Computed values

Crystal, Symmetry, Theory, Result
monoclinic Bi5Te6, Cm, r2SCAN+rVV10, shear modulus G 6 GPa; E-modulus 15 GPa
La2(CN2)3, C2/m, HSE06, atomic volume 15 Å³ per atom